Q: What does r²SCAN give for Mo migration by the interstitial mechanism in HfSiO4 [I41/amd] (path: the lowest for long-range travel along one line, charge +2) (remark: the supercell may bias an open shell's anisotropy; not checked against measurements)?
A: The ∂Em/∂ε_biax in the (001) plane, tensile strain positive is -139 meV/%, the lowest (signed) strain coefficient of the migration energy among orientations, under uniaxial tension along [100] is -76 meV/% and the largest (most positive) strain coefficient of the migration energy among orientations, under uniaxial tension along [100] is -56 meV/%.